DFT results

DFT-HSE06 gives In3Al2N3P2 (Cm) a calculated electronic band gap of 0.48 eV. mBJ predicts that C14H24Ge2 (C2/m) (4 GPa) has a calculated electronic band gap of 4.87 eV. DFT (LDA) gives CoPt3 (P4/nmm) (on the lattice of CoMn3) a calculated electronic band gap of 0.00 eV. r2SCAN+rVV10 predicts that PtNi3S6 (R32) has a calculated electronic band gap of 0.00 eV.